DFT results

With r²SCAN, we obtain for Zn3AgSr2Ge4 (space group P-4m2) an unscreened Drude ħω_p of 4.16 eV, a smallest principal value of unscreened ħω_p of 3.05 eV, an energy of the lowest-lying plasmon of 13.44 eV, a solar absorptance αs (opaque) of 42 %, a T_lum (film thickness 10 nm) of 28 % and an energy width ΔE of the hyperbolic window of 0.31 eV.

With r²SCAN, we obtain for AlSc6As2 (space group P-62m) an unscreened Drude ħω_p of 1.75 eV, a smallest principal value of unscreened ħω_p of 1.51 eV, an energy of the lowest-lying plasmon of 15.22 eV, a solar absorptance αs (opaque) of 54 %, a T_lum (film thickness 10 nm) of 35 % and an energy width ΔE of the hyperbolic window of 0.00 eV.

Calculations on AgSr (space group Pnma) with r²SCAN yield an unscreened Drude ħω_p of 3.75 eV, a smallest principal value of unscreened ħω_p of 3.12 eV, an energy of the lowest-lying plasmon of 4.29 eV, a width Δ(ħω) of the transparency band above the plasmon of 0.00 eV, a −ε1/ε2 at 633 nm of 0.90 and a solar absorptance αs (opaque) of 33 %.

With r²SCAN+rVV10, we obtain for RhBaAs (space group P2_13) an unscreened Drude ħω_p of 2.23 eV, an energy of the lowest-lying plasmon of 10.95 eV, a solar absorptance αs (opaque) of 52 %, a T_lum (film thickness 10 nm) of 28 % and an average interband dielectric loss factor ε″ over the 800–2500 nm band of 23.

Calculations on AlRhTi (space group P6_3/mmc) with r²SCAN yield an unscreened Drude ħω_p of 3.70 eV, a smallest principal value of unscreened ħω_p of 3.14 eV, an energy of the lowest-lying plasmon of 17.51 eV, a −ε1/ε2 at 633 nm of 0.28, a solar absorptance αs (opaque) of 37 % and a T_lum (film thickness 10 nm) of 22 %.

Calculations on Mg8Pt2In (space group C2/m) with r²SCAN yield an unscreened Drude ħω_p of 5.28 eV, a smallest principal value of unscreened ħω_p of 4.41 eV, an energy of the lowest-lying plasmon of 12.28 eV, a −ε1/ε2 at 633 nm of 1.0, a solar absorptance αs (opaque) of 25 % and a T_lum (film thickness 10 nm) of 25 %.

With r²SCAN, we obtain for CrMo4V4 (space group I4/mmm) an unscreened Drude ħω_p of 6.12 eV, a smallest principal value of unscreened ħω_p of 5.62 eV, an energy of the lowest-lying plasmon of 11.11 eV, a −ε1/ε2 at 633 nm of 0.01, a solar absorptance αs (opaque) of 34 % and a T_lum (film thickness 10 nm) of 14 %.

Calculations on Ga2PdIrSr (space group I-4m2) with r²SCAN yield an unscreened Drude ħω_p of 4.23 eV, a smallest principal value of unscreened ħω_p of 3.73 eV, an energy of the lowest-lying plasmon of 6.35 eV, a −ε1/ε2 at 633 nm of 0.26, a solar absorptance αs (opaque) of 41 % and a T_lum (film thickness 10 nm) of 28 %.

Calculations on MgPt5Ag2 (space group I4/mmm) with r²SCAN yield an unscreened Drude ħω_p of 4.52 eV, a smallest principal value of unscreened ħω_p of 3.36 eV, an energy of the lowest-lying plasmon of 23.89 eV, a −ε1/ε2 at 633 nm of 0.48, a solar absorptance αs (opaque) of 31 % and a T_lum (film thickness 10 nm) of 19 %.

Calculations on In2Au2Ca (space group P2_1/m) with r²SCAN yield an unscreened Drude ħω_p of 4.28 eV, a smallest principal value of unscreened ħω_p of 3.28 eV, an energy of the lowest-lying plasmon of 10.55 eV, a −ε1/ε2 at 633 nm of 0.47, a solar absorptance αs (opaque) of 35 % and a T_lum (film thickness 10 nm) of 21 %.

With r²SCAN, we obtain for Au4BiSb (space group Amm2) an unscreened Drude ħω_p of 5.25 eV, a smallest principal value of unscreened ħω_p of 4.64 eV, an energy of the lowest-lying plasmon of 10.76 eV, a −ε1/ε2 at 633 nm of 0.42, a solar absorptance αs (opaque) of 34 % and a T_lum (film thickness 10 nm) of 23 %.

Calculations on In2Pd4YBa (space group P-6m2) with r²SCAN yield an unscreened Drude ħω_p of 4.85 eV, a smallest principal value of unscreened ħω_p of 2.62 eV, an energy of the lowest-lying plasmon of 9.83 eV, a −ε1/ε2 at 633 nm of 0.37, a solar absorptance αs (opaque) of 37 % and a T_lum (film thickness 10 nm) of 47 %.

With r²SCAN+rVV10, we obtain for TaTiF (space group Cm) an unscreened Drude ħω_p of 3.62 eV, a smallest principal value of unscreened ħω_p of 0.15 eV, an energy of the lowest-lying plasmon of 13.05 eV, a solar absorptance αs (opaque) of 48 %, a T_lum (film thickness 10 nm) of 28 % and an energy width ΔE of the hyperbolic window of 0.28 eV.

Calculations on HfSc2Sr3As6 (space group C2/m) with r²SCAN+rVV10 yield an unscreened Drude ħω_p of 3.13 eV, a smallest principal value of unscreened ħω_p of 2.48 eV, an energy of the lowest-lying plasmon of 15.22 eV, a solar absorptance αs (opaque) of 61 %, a T_lum (film thickness 10 nm) of 45 % and an energy width ΔE of the hyperbolic window of 0.00 eV.

Calculations on MoVNbTi (space group F-43m) with r²SCAN yield an unscreened Drude ħω_p of 4.37 eV, an energy of the lowest-lying plasmon of 10.30 eV, a solar absorptance αs (opaque) of 37 %, a T_lum (film thickness 10 nm) of 20 % and an average interband dielectric loss factor ε″ over the 800–2500 nm band of 50.

With r²SCAN+rVV10, we obtain for ScYLa2Te4 (space group P2/m) an unscreened Drude ħω_p of 4.61 eV, a smallest principal value of unscreened ħω_p of 4.50 eV, an energy of the lowest-lying plasmon of 15.06 eV, a −ε1/ε2 at 633 nm of 0.16, a solar absorptance αs (opaque) of 50 % and a T_lum (film thickness 10 nm) of 75 %.

With r²SCAN, we obtain for Ti3HfAs2 (space group I4mm) an unscreened Drude ħω_p of 3.62 eV, a smallest principal value of unscreened ħω_p of 2.15 eV, an energy of the lowest-lying plasmon of 19.34 eV, a −ε1/ε2 at 633 nm of 0.10, a solar absorptance αs (opaque) of 44 % and a T_lum (film thickness 10 nm) of 28 %.

With r²SCAN+rVV10, we obtain for BiCsN (space group C2/m) an unscreened Drude ħω_p of 1.34 eV, a smallest principal value of unscreened ħω_p of 1.06 eV, an energy of the lowest-lying plasmon of 9.83 eV, a solar absorptance αs (opaque) of 66 %, a T_lum (film thickness 10 nm) of 53 % and an energy width ΔE of the hyperbolic window of 0.00 eV.

With r²SCAN, we obtain for mooihoekite Fe9Cu9S16 an unscreened Drude ħω_p of 0.47 eV, a smallest principal value of unscreened ħω_p of 0.26 eV, an energy of the lowest-lying plasmon of 19.26 eV, a solar absorptance αs (opaque) of 58 %, a T_lum (film thickness 10 nm) of 30 % and an energy width ΔE of the hyperbolic window of 0.00 eV.

With r²SCAN+rVV10, we obtain for Bi4Rh2Sr3 (space group C2/m) an unscreened Drude ħω_p of 2.35 eV, a smallest principal value of unscreened ħω_p of 1.21 eV, an energy of the lowest-lying plasmon of 11.16 eV, a solar absorptance αs (opaque) of 50 %, a T_lum (film thickness 10 nm) of 37 % and an energy width ΔE of the hyperbolic window of 0.00 eV.

Calculations on Cd2Y (space group P6/mmm) with r²SCAN yield an unscreened Drude ħω_p of 5.13 eV, a smallest principal value of unscreened ħω_p of 4.46 eV, an energy of the lowest-lying plasmon of 7.02 eV, a −ε1/ε2 at 633 nm of 0.58, a solar absorptance αs (opaque) of 43 % and a T_lum (film thickness 10 nm) of 45 %.

With r²SCAN, we obtain for EuNi5In (space group R-3m) an unscreened Drude ħω_p of 2.92 eV, a smallest principal value of unscreened ħω_p of 2.36 eV, an energy of the lowest-lying plasmon of 12.21 eV, a −ε1/ε2 at 633 nm of 0.40, a solar absorptance αs (opaque) of 35 % and a T_lum (film thickness 10 nm) of 25 %.

Calculations on SnInIrBa (space group R3m) with r²SCAN yield an unscreened Drude ħω_p of 4.20 eV, a smallest principal value of unscreened ħω_p of 3.46 eV, an energy of the lowest-lying plasmon of 10.98 eV, a −ε1/ε2 at 633 nm of 0.58, a solar absorptance αs (opaque) of 47 % and a T_lum (film thickness 10 nm) of 45 %.

With r²SCAN, we obtain for Ag4YSi2 (space group Cmmm) an unscreened Drude ħω_p of 5.08 eV, a smallest principal value of unscreened ħω_p of 4.55 eV, an energy of the lowest-lying plasmon of 12.17 eV, a −ε1/ε2 at 633 nm of 0.43, a solar absorptance αs (opaque) of 38 % and a T_lum (film thickness 10 nm) of 39 %.

With r²SCAN, we obtain for Al4Au2LaGe (space group P4/nmm) an unscreened Drude ħω_p of 4.07 eV, a smallest principal value of unscreened ħω_p of 3.05 eV, an energy of the lowest-lying plasmon of 14.53 eV, a solar absorptance αs (opaque) of 45 %, a T_lum (film thickness 10 nm) of 24 % and an energy width ΔE of the hyperbolic window of 0.00 eV.

With r²SCAN, we obtain for Co3Fe (space group Immm) an unscreened Drude ħω_p of 7.53 eV, a smallest principal value of unscreened ħω_p of 7.14 eV, an energy of the lowest-lying plasmon of 15.58 eV, a −ε1/ε2 at 633 nm of 0.07, a solar absorptance αs (opaque) of 32 % and a T_lum (film thickness 10 nm) of 27 %.

Calculations on Bi2Au2Ba3 (space group C2/m) with r²SCAN+rVV10 yield an unscreened Drude ħω_p of 2.69 eV, a smallest principal value of unscreened ħω_p of 1.29 eV, an energy of the lowest-lying plasmon of 10.04 eV, a solar absorptance αs (opaque) of 60 %, a T_lum (film thickness 10 nm) of 38 % and an energy width ΔE of the hyperbolic window of 0.41 eV.

With r²SCAN, we obtain for Y2Ir (space group Pnma) an unscreened Drude ħω_p of 2.69 eV, a smallest principal value of unscreened ħω_p of 1.99 eV, an energy of the lowest-lying plasmon of 12.69 eV, a solar absorptance αs (opaque) of 48 %, a T_lum (film thickness 10 nm) of 29 % and an energy width ΔE of the hyperbolic window of 0.00 eV.

Calculations on SnInNi (space group F-43m) with r²SCAN yield an unscreened Drude ħω_p of 6.94 eV, an energy of the lowest-lying plasmon of 13.56 eV, a solar absorptance αs (opaque) of 36 %, a T_lum (film thickness 10 nm) of 13 % and an average interband dielectric loss factor ε″ over the 800–2500 nm band of 12.

With r²SCAN+rVV10, we obtain for InPd2BaSb (space group P4/nmm) an unscreened Drude ħω_p of 4.04 eV, a smallest principal value of unscreened ħω_p of 1.74 eV, an energy of the lowest-lying plasmon of 10.21 eV, a −ε1/ε2 at 633 nm of 0.67, a solar absorptance αs (opaque) of 38 % and a T_lum (film thickness 10 nm) of 40 %.

Calculations on GaIn6Mg (space group P4/mmm) with r²SCAN yield an unscreened Drude ħω_p of 8.08 eV, a smallest principal value of unscreened ħω_p of 8.00 eV, an energy of the lowest-lying plasmon of 11.43 eV, a −ε1/ε2 at 633 nm of 2.7, a solar absorptance αs (opaque) of 10 % and a T_lum (film thickness 10 nm) of 13 %.

Calculations on BaIn2Bi (space group Cmcm) with r²SCAN+rVV10 yield an unscreened Drude ħω_p of 4.57 eV, a smallest principal value of unscreened ħω_p of 3.50 eV, an energy of the lowest-lying plasmon of 10.24 eV, a solar absorptance αs (opaque) of 44 %, a T_lum (film thickness 10 nm) of 26 % and an energy width ΔE of the hyperbolic window of 0.00 eV.